First-principles data

crystal; space group; system; experiment; method; remark; result
indium aluminum gallium sulfide In4AlGaS6; -; isolated sheet; -; HSE06@PBE; doubtful; electron affinity (EA) 3.94 eV
AlBP2; Pmma; -; -; PW91; -; DOS near E_F (about ±0.2 eV) 0.035 states/eV per atom
niobium phosphide NbP; Pnma; -; NbP (tetragonal, I41md): density 6.54 g/cm³ (theoretical density); PBEsol; -; "length of lattice vector a 5.959 Å; b-axis length 3.295 Å; length of lattice vector c 6.452 Å; ρ_calc 6.494 g/cm3; nearest-neighbor distance averaged over all atoms 2.480 Å; minimum Nb–neighbor distance d_min 2.480 Å"
silver hafnium molybdenum fluoride Ag2HfMoF12; Cmmm; uniaxially strained by +2% along [010]; -; rev-vdW-DF2; -; "distance from Ag to its farthest first-shell neighbor 2.490 Å; mean lateral strain ε_lat -0.105 %"
Mo2Ag2Cu; I4mm; -; -; PBE; -; ΔE_f 0.40 eV atom⁻¹
CsCl-type LaZn; -; (111) plane strained biaxially by -3%, remaining dimensions unchanged; -; PBEsol; -; "DOS near E_F (about ±0.2 eV) 1.011 states/eV per atom; ⟨v_F⟩ 4.369 10⁵ m/s"
cesium lithium indium iodide Cs2LiInI6; P4/mmm; -; -; WC; -; cell volume per atom 40.0 Å3/atom
Hf2TiNbO8; P2; -; -; PBEsol; -; maximum local spin moment 0.413 μB